compound	symmetry	functional	volume [Å³ per atom]
Zn₁₁AuMg	C2/m	r²SCAN	15.4